DFT results

## bixbyite In2O3 [Ia-3], Sr on In's site, on the 8a site with 6 O neighbours at a mean 2.18 Å
DFT-r2SCAN results
d_min(Sr–O), q = +1: 2.39 Å
displacement of Sr from the lattice site in charge state +1: 0.01 Å
d_min(Sr–O), q = 0: 2.39 Å
displacement of Sr from the lattice site in charge state 0: 0.04 Å
d_min(Sr–O), q = -1: 2.42 Å
displacement of Sr from the lattice site in charge state -1: 0.00 Å